DFT results

With transition-state theory on HSE06-D3(BJ)//r2SCAN+rVV10 with a ωB97M-V cluster correction, we obtain for the etch step H2O2(g) → H2O (near the surface, with no covalent bond to it) + O (on its neighbour Si and the site's own Si), with the surface's Si-Si (the named bond) parted (the first reaction of H2O2 near the Si-Si back bond of (*Si)2Si(OH)2; once the site has reacted with 1 H2O) on Si(100)-(2×1), with one H on each dimer atom (1.18 nm² cell) (remark: r2SCAN+rVV10 missed its lab check on barriers; another bond may react more easily) a common logarithm of the reaction frequency per free site in s⁻¹ at 25 °C, gas supplied at 1 Torr of -10.3, a common logarithm of the reaction frequency per free site in s⁻¹ at 250 °C, gas supplied at 1 Torr of -5.4, a common logarithm of the reaction frequency per free site in s⁻¹ at 600 °C, gas supplied at 1 Torr of -2.6, a common logarithm of the elementary-step rate constant in s⁻¹ at 25 °C, referenced to the adsorbed state of -7.2, a common logarithm of the elementary-step rate constant in s⁻¹ at 250 °C, referenced to the adsorbed state of 1.2 and a common logarithm of the elementary-step rate constant in s⁻¹ at 600 °C, referenced to the adsorbed state of 5.7.

Calculations on the reaction SiCl2(g) + H* → SiHCl2* (insertion in a surface bond) at a surface Si atom on Si₀.₇₅Ge₀.₂₅(001) 2×1, H-covered, strained to Si, −1.0% (lateral cell area of 2.36 nm²) with transition-state theory on RPBE//r2SCAN+rVV10 (remark: not checked against measurements; one random arrangement of the alloy) yield a log10 of the number of barrier crossings per second per free site from the gas at 1 Torr, 400 °C of -4.6, a log10 of the number of barrier crossings per second per free site from the gas at 1 Torr, 600 °C of -3.2, a log10 of the number of barrier crossings per second per free site from the gas at 1 Torr, 800 °C of -2.2 and a log10 of the number of barrier crossings per second per free site from the gas at 1 Torr, 1000 °C of -1.6.